Computed values

Calculations on C on O's site next to F on O's site in α-Al2O3 (R-3c) (charge 0, spin 1/2, about C1 symmetry, nucleus: Al with 5 O at 1.88 to 2.06 Å and 1 C at 1.90 Å, 1.9 Å from the atom with the most spin) with HSE06 yield a quadrupole coupling eQVzz/h of ²⁷Al of -14.3 MHz, a field-gradient asymmetry η of 0.17, a net spin on the atom (in its Voronoi cell) of 0.022 electrons, a net s spin on the atom (in its PAW sphere) of 0.001 electrons, a net p spin on the atom (in its PAW sphere) of 0.004 electrons and a net d spin on the atom (in its PAW sphere) of 0.006 electrons.
Calculations on Ge on Al's site next to S on N's site in wurtzite AlN (P63mc) (charge -1, spin 1/2, about Cs symmetry, nucleus: Al with 4 N at 1.89 to 1.92 Å and 1 Ge at 2.58 Å, 2.58 Å from the atom with the most spin, mean of 2 alike) with PBEsol on HSE06 geometries yield a quadrupole coupling eQVzz/h of ²⁷Al of 1.79 MHz and a net spin on the atom (in its Voronoi cell) of 0.058 electrons.